{"compound": "Nb₂MoSi₆", "space_group": "C222", "method": "PBEsol", "density of electronic states g(E) within roughly 0.2 eV on either side of the Fermi level [states/eV per atom]": 0.346, "Voigt–Reuss–Hill shear modulus [GPa]": 152.9, "Young's modulus E in the Hill approximation [GPa]": 364.7, "isotropic Poisson ratio (VRH)": 0.192, "polycrystalline longitudinal sound velocity [km s⁻¹]": 8.222, "polycrystalline transverse sound velocity [km s⁻¹]": 5.075}
{"compound": "ZrPtPd₂", "space_group": "P4/mmm", "method": "SCAN", "density of electronic states g(E) within roughly 0.2 eV on either side of the Fermi level [states/eV per atom]": 0.233, "mean Fermi velocity ⟨vF⟩ [10⁵ m/s]": 3.251}
{"compound": "Rb2NbF4", "space_group": "I4/mmm", "system": "on the lattice of Cs2NbF4", "method": "HSE06", "density of electronic states g(E) within roughly 0.2 eV on either side of the Fermi level [states/eV per atom]": 0.736}
{"compound": "NbIrCo₂", "space_group": "P4/mmm", "system": "(110)-plane biaxial strain: -0.8%", "method": "r²SCAN", "density of electronic states g(E) within roughly 0.2 eV on either side of the Fermi level [states/eV per atom]": 0.642, "mean Fermi velocity ⟨vF⟩ [10⁵ m/s]": 3.602, "ħω_p (directional average) [eV]": 4.723, "(ρλ)_avg over directions [10⁻¹⁶ Ω m²]": 10.70, "total energy per atom referenced to zero strain [meV per atom]": 2.994, "mean in-plane stress σ∥ (positive = tensile) [GPa]": -4.698}